Rh (space group Fm-3m), free-standing 0.19 nm thick (100) film, 1 atomic layer, 300 K, current along [001]; r²SCAN (remark: not checked against measurements; magnetic here, unlike the bulk, perhaps spuriously); ballistic conductance normalised to width: 7.23 G₀/nm; ballistic conductance per unit cross-sectional area: 2.95 ×10¹⁵ S/m²; (G_bal/A)/(G_bal/A)_bulk: 1.24; electrical conductivity normalized to the bulk value for the same constant relaxation time: 1.22; majority-spin fraction of the ballistic conductance: 26 %
monoclinic hafnium oxide, N_i-Si_Hf, charge -1, on the O site with 4 Hf at 2.14 to 2.25 Å, atom: N with 1 O at 1.45 Å, 1 Si at 1.76 Å and 2 Hf at 2.22 to 2.57 Å, part of the defect; PBEsol ΔSCF on r2SCAN geometries (remark: such values missed their lab check); N 1s core-level binding energy shift relative to substitutional N on the O site in charge state -1: 2.53 eV